crystal & space group & case & theory & remark & result \\
\hline
Ag2CuSnSe4 & I-42m & (100) slab, slab thickness = 8.5 Å & hybrid DFT (HSE06) & - & electronic DOS in a window of about ±0.2 eV centered on the Fermi energy 0.290 states/eV per atom \\
TiPt2Al & P4/mmm & (110) slab, slab thickness = 8.0 Å & hybrid DFT (HSE06) & - & electronic DOS in a window of about ±0.2 eV centered on the Fermi energy 0.443 states/eV per atom \\
LiAg3Ru2O6 & C2/m & (010) slab, slab thickness = 8.9 Å & hybrid DFT (HSE06) & - & electronic DOS in a window of about ±0.2 eV centered on the Fermi energy 0.110 states/eV per atom; spin polarization ratio near the Fermi energy 10.33 %; max. atomic spin moment m_s 0.959 Bohr magnetons \\
Cs2IrClBr5 & I4mm & (100) surface, 11.0 Å film & DFT (LDA) & - & electronic DOS in a window of about ±0.2 eV centered on the Fermi energy 0.946 states/eV per atom; spin polarization ratio near the Fermi energy -58.35 %; max. atomic spin moment m_s 0.569 Bohr magnetons \\
GdScSb & P4/nmm & (001) slab, slab thickness = 8.2 Å & PBEsol+SOC & - & electronic DOS in a window of about ±0.2 eV centered on the Fermi energy 1.747 states/eV per atom; max. atomic spin moment m_s 6.689 Bohr magnetons; magnitude of the largest atomic orbital magnetic moment 0.237 Bohr magnetons \\
PdIn2 & I4/mcm & (100) slab, slab thickness = 9.8 Å & v2-sregTM & - & electronic DOS in a window of about ±0.2 eV centered on the Fermi energy 0.385 states/eV per atom \\
SrLa2Cu6 & - & film, in (10-10) orientation,, ~13 Å thick ({11-20} of the parent hexagonal lattice), outermost Cu replaced by Li & WC & - & electronic DOS in a window of about ±0.2 eV centered on the Fermi energy 0.939 states/eV per atom; max. atomic spin moment m_s 0.012 Bohr magnetons \\
BaZn2InSn & - & film, in (100) orientation,, with a thickness of about 9 Å, orientation given in the ordered crystal's own axes & DFT-PBEsol & doubtful & electronic DOS in a window of about ±0.2 eV centered on the Fermi energy 0.408 states/eV per atom \\